Calculated properties

NbTeS₄ in C2/m
functional: rVV10
remark: doubtful: the cell and its end members may not have kept one structure
ΔH_mix relative to TeS₂ (C2) and NbS₂ (C2): 76.33 meV per atom